Simulation summary

Cs4F3H (space group Pm-3m, cubic), O replacing F, 1 in 12 / r2SCAN+D4 / energy of substitution: 4.1 eV
AuAl (space group Cmcm), Ga substituting for Al, 1 in 12 / hybrid DFT (HSE06) / energy of substitution: 0.4 eV
calcium iridium boride (CaIrB) (space group C2/m, monoclinic), Hf replacing Ca, 1 in 12 / DFT-PBEsol / energy of substitution: 0.8 eV
Pd3Ag2Sn (space group P2/m), In substituting for Pd (next to 6 Ag, 4 Pd and 2 Sn), 1 in 12 / DFT-PBEsol / energy of substitution: 0.4 eV
Ba2P (space group Cmce), S substituting for P, 1 in 8 / hybrid DFT (HSE06) / energy of substitution: -1.5 eV
magnesium yttrium copper germanide (Mg2YCu2Ge2) (space group R-3m, rhombohedral), Sb replacing Ge, 1 in 8 / DFT-PBEsol / energy of substitution: 0.5 eV
Ti6PdSn intermetallic (space group Pm-3, cubic), W replacing Ti, 1 in 24 / PET-OMAD-S (machine-learned potential) / energy of substitution: 0.6 eV
sodium hexafluorogallate (space group R-3, rhombohedral), Pb replacing Ga, 1 in 4 / BEEF-vdW (remark: doubtful: it includes the strain energy of another functional's geometry) / energy of substitution: 3.3 eV
kesterite Cu2ZnGeS4 (space group I-4), Ag substituting for Zn, 1 in 4 / DFT (r2SCAN) / energy of substitution: 1.8 eV
AuSnSbTe3 (space group P21/m), Cl substituting for Te (next to 3 Au, 1 Sb and 2 Sn), 1 in 12 / SCAN+rVV10 (remark: doubtful: it includes the strain energy of another functional's geometry) / energy of substitution: -1.1 eV
palladium selenide (Pd2Se3) (space group R-3c, rhombohedral), Te replacing Se, 1 in 24 / MACE-MPA-0 (machine-learned potential) / energy of substitution: -0.1 eV
scandium ruthenium telluride (Sc6RuTe2) (space group P31m, trigonal), Mo replacing Sc (11-fold site), 1 in 18 / PET-OMAD-S (machine-learned potential) / energy of substitution: 2.2 eV
NpTe (space group Fm-3m), Br substituting for Te, 1 in 16 / DFT (LDA) (remark: doubtful: it includes the strain energy of another functional's geometry) / energy of substitution: 0.0 eV
MoSi2-type PdTi2 (space group I4/mmm, tetragonal), Ag replacing Pd, 1 in 9 / DFT (r2SCAN) / energy of substitution: 1.5 eV
Ge3OY5 (space group P63/mcm, hexagonal), Sc replacing Y (8-fold site), 1 in 20 / r2SCAN+SOC (remark: doubtful: it includes the strain energy of another functional's geometry) / energy of substitution: 0.0 eV
Nb2AgF12, Br substituting for F (site 3 of 6) in a sheet, 1 in 24 / DFT (r2SCAN) / energy of substitution: 1.5 eV
Au2Zn3Sn2 intermetallic (space group P63/mmc, hexagonal), Cu replacing Au (11-fold site), 1 in 12 / DFT-PBEsol / energy of substitution: 0.4 eV
delafossite CuO2Sc (space group R-3m, rhombohedral), Mo replacing Sc, 1 in 7 / DFT (r2SCAN) / energy of substitution: 5.4 eV
orthorhombic cadmium stannate, Cl replacing O (5-fold site), 1 in 16 / DFT-PBEsol / energy of substitution: 2.2 eV
ordered ZnS0.625Se0.375 (space group Pmm2, orthorhombic), Li replacing Zn (site 4 of 5), 1 in 16 / hybrid DFT (HSE06) (remark: doubtful: it includes the strain energy of another functional's geometry) / energy of substitution: 1.0 eV
CN4Si2 (space group Pc, monoclinic), Se replacing Si, 1 in 8 / DFT (r2SCAN) / energy of substitution: 6.9 eV
Fr4AuBr3 (space group Cmmm), Cu substituting for Au, 1 in 4 / r2SCAN+D3(BJ)-ATM (remark: doubtful: it includes the strain energy of another functional's geometry) / energy of substitution: 1.8 eV
zinc hafnium oxide (Zn2HfO4) (space group Imma, orthorhombic), Cd replacing Zn (4-fold site), 1 in 8 / BEEF-vdW (remark: doubtful: it includes the strain energy of another functional's geometry) / energy of substitution: 0.7 eV
orthorhombic lanthanum tantalate, Bi replacing Ta, 1 in 4 / DFT-PBEsol (remark: doubtful: two programs disagree under PBEsol) / energy of substitution: 7.9 eV